DFT results

When Rb (Im-3m) is measured, the C11 is 2.96 GPa (single crystal, 298 K), the C12 is 2.44 GPa (single crystal, 298 K) and the C44 is 1.7 GPa (bcc, 298 K).
Task: estimate the vdW-DF3-opt2 result for bcc rubidium (remark: from a calculation that gave no moduli).
Answer: elastic constant C11 3.5 GPa, elastic constant C12 3.0 GPa, elastic constant C13 3.0 GPa, elastic constant C33 3.5 GPa, elastic constant C44 2.2 GPa and elastic constant C66 2.2 GPa